| Crystal | Case | Theory | Remark | Segregation energy from an interstitial site in bulk MoSi2 (negative if bound) (most stable site) [eV] |
|---|---|---|---|---|
| N interstitial segregant at the (114)[1-10] symmetrical tilt grain boundary in C11b-type MoSi₂ | areal solute density 1/0.81 nm⁻² | r2SCAN meta-GGA | not checked against measurements | -2.61 |
| interstitial C at the coincidence interface of tetragonal MoSi2(110) with N-terminated WC-type TaN(0001) | one solute atom per 0.71 nm², matched at 4:9 surface cells, rotated by 0.1°, TaN strained by 2.8% and 2.5% | r2SCAN meta-GGA | not checked against measurements; an idealized interface, with no sites tried inside the TaN | -3.78 |
| interstitial O at the coincidence interface of tetragonal MoSi2(110) with Ti(0001) | one solute atom per 0.71 nm², matched at 4:9 surface cells, rotated by 0.1°, Ti strained by 2.8% and 2.5% | RPBE | not checked against measurements; an idealized interface, with no sites tried inside the Ti | -5.48 |